First-principles data

Within HSE06 hybrid DFT, a hafnium atom occupying a scandium lattice site in Sc2RhGa8 in Cmmm (1 out of 6) (remark: doubtful: it includes the strain energy of another functional's geometry) is found to have a substitutional energy of 0.52 eV.